According to r2SCAN+rVV10//rev-vdW-DF2, the reaction Ru(C2H5)Cp(CO)2* → Ru(cyclo[CCHCHCHCH])(C2H5)(CO)2* + H* on Ru(10-15) precovered with 8.9 NH per nm² (1.69 nm² cell) (remark: the same calculation in rev-vdW-DF2 missed its lab check on clean surfaces' barriers) has an energy barrier for the surface reaction from the adsorbed initial state of 1.10 eV and an apparent activation energy relative to the gas-phase reactant of -0.95 eV. According to RPBE//rev-vdW-DF2, surface decomposition of COOH* to CO2* + H* on the Al termination of Al3Ti(110) (remark: further bonds break past the saddle) has an energy barrier for the surface reaction from the adsorbed initial state of 0.96 eV. At the RPBE//rev-vdW-DF2 level, CH3OH* → CH3O* + H* on the N-terminated ε-TaN(10-11) surface shows an energy barrier for the surface reaction from the adsorbed initial state of 0.32 eV and an apparent activation energy relative to the gas-phase reactant of -0.54 eV. According to rev-vdW-DF2, SiHF3(ads) → SiHF2(ads) + F(ads) on the Rh(211) surface (remark: this method missed its lab check; it probably has a faster way to split; DFT didn't follow the whole path) has an energy barrier for the surface reaction from the adsorbed initial state of 0.63 eV and an apparent activation energy relative to the gas-phase reactant of 0.41 eV. At the RPBE//rev-vdW-DF2 level, CH3CCH(ads) → CH3CC(ads) + H(ads) on the Mo(111) surface shows an energy barrier for the surface reaction from the adsorbed initial state of 0.55 eV and an apparent activation energy relative to the gas-phase reactant of -1.48 eV. According to rev-vdW-DF2, bond cleavage in MoO(NH3)(OH)* yielding MoO2(NH3)* and H* on the Mo/N-terminated (001) facet of β-phase Mo2N (remark: this method missed its lab check) has an energy barrier for the surface reaction from the adsorbed initial state of 0.76 eV. According to rev-vdW-DF2, the reaction cyclo[CH2CH2CH2CH2CH2CH]* → cyclo[CH2CH2CH2CH2CHCH]* + H* on Ir(111) (remark: this method missed its lab check) has an energy barrier for the surface reaction from the adsorbed initial state of 0.58 eV. At the rev-vdW-DF2 level, SiF2N(CH3)2(ads) → N(CH3)2(ads) + SiF2(ads) on hexagonal MoSi2(10-11) (Si termination) (remark: this method missed its lab check) shows an energy barrier for the surface reaction from the adsorbed initial state of 0.70 eV.